Calculated properties

At the r2SCAN on r2SCAN+rVV10 geometries level, a surface Ta atom (bonded to 5 N, and to S of the adsorbate; 0.6 Å below the adsorbate-free surface's top heavy atom) beside intact adsorbed BuSH on bare cubic TaN(100), distorted (coverage 0.65 per nm²) (remark: the thin slab distorts; the surface is metastable, as it has a lower form) shows a Bader charge on Ta in the ground state of 1.82 e and a QTAIM charge of Ta in the presence of the core hole, including the hole's charge of 1.32 e.
According to DD-PBE0 on HSE06 geometries, Ca on Al's site next to a vacancy of O in α-Al2O3 (R-3c) (charge +2, spin 1/2, about C1 symmetry, nucleus: Al with 6 O at 1.85 to 1.95 Å, 1.94 Å from the atom with the most spin) (remark: the isotropic part lacks core polarization) has an isotropic ²⁷Al HFCC of -16.5 MHz and an axial part b of the aluminum-27 hyperfine interaction (A∥ = A_iso + 2b) of 1.11 MHz.
At the r2SCAN + Landauer transport level, Cl solute at the Σ9 (221)[1-10] STGB in bcc W (substituting for W, 1.11 solute atoms per nm²) (remark: this method missed its lab check on pure metals' clean boundaries; may not be converged) shows a solute-induced increase in specific grain boundary resistance of 0.15 fΩ m², a Sharvin-corrected specific resistance of 2.00 fΩ m², an average electron reflection coefficient of 62.4 % and an area-normalized Landauer conductance of 0.3129 ×10¹⁵ S/m².
At the HSE06 on r2SCAN geometries level, an O atom (bonded to 4 In; 3.64 Å from the defect) at an O vacancy holding one H (charge +1; as H on metal; the missing O was bonded to 4 In; nearest metals In at 2.1 Å, In at 2.3 Å, In at 2.3 Å, In at 2.5 Å and In at 3.1 Å) in a-In–Ga–Zn–O with cation ratio In:Ga:Zn = 3:1:1 (remark: such values missed their lab check; a learned potential made the glass) shows a nuclear quadrupole coupling constant C_Q of ¹⁷O of -1.73 MHz.
According to rev-vdW-DF2, NiCl2 on Ni/Si-terminated NiSi(111) with 3.5 preadsorbed N(CH3)2 per nm² (1.16 nm² cell) (remark: this method missed its lab check on clean surfaces; the layer rearranges into a higher form than its reference, and a lower one may exist; it may split as it lands) has a binding energy to the surface (negative if bound) of -3.37 eV and a shift in adsorption energy vs. the clean surface (positive if weaker) of 0.77 eV.
According to PBEsol ΔSCF on r2SCAN+rVV10 geometries, a surface Hf atom (bonded to 5 O, and to N of the adsorbate; 0.8 Å below the adsorbate-free surface's top heavy atom) beside intact adsorbed HNMe2 on clean m-HfO2(001) (coverage 0.95 per nm²) (remark: its lab check passed, but had no case like this; the surface is metastable, as it has a lower form; less sure for a transition metal in a compound) has a Hf 4f7/2 relative binding energy (substrate line set to zero) of 0.00 eV.
At the r2SCAN level, a threefold-coordinated As with a dangling bond, bonded to one As, one Ga and one In, near the interface of Al2O3 on the As-terminated In0.5Ga0.5As(001) surface (1.4 Å into the In0.5Ga0.5As from interface 2, the lower As-terminated (001) face of In0.5Ga0.5As against Al2O3, total charge 0, reaction: As-H + H2O → As-OH + H2) (remark: one path at one site in one model; an end point may not be fully relaxed; may include a change elsewhere in the stack; the path dips below its start; not checked against measurements) shows a ΔE_rxn of 1.18 eV.
At the r2SCAN-D4/SMD//B3LYP-D4 with 12 explicit outer waters level, the reaction [HfCl3(H2O)4]⁺ + Cl⁻ ⇌ [HfCl4(H2O)2] + 2 H2O in aqueous solution (remark: the same calculation in ωB97M-V/SMD missed its lab check; the method's mean absolute error on like measurements is 2.9 log units) shows a log10 of the stability constant at 25 °C of -2.0.